Calculations on K3MgMn2Cl9 (P-3m1) with r2SCAN+U+rVV10 yield a distance to the next valence band of its spin of 0.00 eV.
With r²SCAN, we obtain for Ag2Be2F7 (C2/m) a distance to the next valence band of its spin of 0.28 eV.
Calculations on Tl2Pm2US6 (C2/m) with r2SCAN+rVV10 yield a distance to the next valence band of its spin of 0.00 eV.
With r²SCAN, we obtain for Gd2Si2O7 (P21/c) a distance to the next valence band of its spin of 0.00 eV.
With r²SCAN, we obtain for BaOs(PO4)2 (C2/m) a distance to the next valence band of its spin of 0.54 eV.
With r2SCAN+rVV10, we obtain for K2Zn2MnTe4 (C2/m) a distance to the next valence band of its spin of 0.65 eV.
Calculations on MgMn5Se6 (C2/m) with r²SCAN yield a distance to the next valence band of its spin of 0.00 eV.
With r2SCAN+rVV10, we obtain for C5H4CuO4 (P41212) a distance to the next valence band of its spin of 0.03 eV.
With r²SCAN, we obtain for Cm2PoO2 (I4/mmm) a distance to the next valence band of its spin of 0.26 eV.
With r2SCAN+U, we obtain for Ba2Co(OH)6 (P21/c) a distance to the next valence band of its spin of 0.01 eV.
With r2SCAN+rVV10, we obtain for C10H18Cl2CoN6 (P-1) a distance to the next valence band of its spin of 0.09 eV.
Calculations on KGeWO5 (C2/c) with r2SCAN+U yield a distance to the next valence band of its spin of 0.00 eV.
With r²SCAN, we obtain for CuRh2O6 (Pmn21) a distance to the next valence band of its spin of 0.00 eV.
Calculations on Fe2PdBr8 (C2/m) with r2SCAN+U+rVV10 yield a distance to the next valence band of its spin of 0.16 eV.
With r²SCAN, we obtain for SrPu2H8 (C2/m) a distance to the next valence band of its spin of 0.14 eV.
With r2SCAN+rVV10, we obtain for BaSrMnSe3 (Pnma) a distance to the next valence band of its spin of 0.00 eV.